Computed values

orthorhombic HfSi<sub>2</sub> (Cmcm), off-stoichiometric, +0.2 at.% Hf by r²SCAN + transition-state theory with r²SCAN vibrations (remark: this method missed its lab check on diffusion in compounds; a lower path may exist) -> Arrhenius activation energy of the c-axis mass-transport diffusion coefficient of Hf (not the tracer coefficient) at 300 °C 2.90 eV, log₁₀(D<sub>c</sub> / cm² s⁻¹) for net Hf transport at 100 °C (non-tracer) -45.0, log₁₀(D<sub>c</sub> / cm² s⁻¹) for net Hf transport at 300 °C (non-tracer) -31.3, log₁₀(D<sub>c</sub> / cm² s⁻¹) for net Hf transport at 400 °C (non-tracer) -27.5, pre-exponential factor of the net-transport (non-tracer) diffusion coefficient of Hf along the c axis 2e-06 cm²/s, ΔV* for Hf diffusion ∥ c (net transport, not tracer) -1.61 atomic volumes